| Compound | Symmetry | Case | Functional | Remark | Result |
|---|---|---|---|---|---|
| Ni4Pt3Ge3Si | P3m1 | - | r²SCAN+rVV10 | doubtful: it includes the strain energy of another functional's geometry | formation energy -0.32 eV atom⁻¹ |
| Al7N2P3As2 | Imm2 | - | PBEsol | - | electron effective mass m* 0.19 mₑ |
| ordered W0.5Mo0.5Al5 | P312 | - | EAM (force field) | - | bulk modulus K 69 GPa |
| ScLuAl2O6 | P-3m1 | - | PBE | - | electron effective mass m* 0.41 mₑ |
| Zn3HgS2Se2 | P3m1 | - | LDA | - | elastic stiffness coefficient c13 47.43 GPa; elastic stiffness coefficient c33 136.6 GPa; elastic stiffness coefficient c44 23.04 GPa; Poisson's ratio (Hill) 0.333; longitudinal sound velocity vl (polycrystalline) 4.279 km/s; aggregate shear-wave velocity VS 2.139 km/s |
| In3Cu2 | C2/m | - | LDA | - | average DOS within approximately ±0.2 eV of the Fermi level 0.364 states/eV per atom |
| Sn3Ge2C9 | R3m | - | PET-OMat-S (machine-learned potential) | - | lowest Γ-point phonon frequency excluding acoustic modes (imaginary reported as negative) 32.21 cm^-1 |
| MnP-type NiSi | Pnma | +2.25% shear strain between [100] and [001] | MACE-MPA-0 (machine-learned potential) | - | energy relative to the unstrained structure 2.488 meV/atom; shear stress component 2.924 GPa |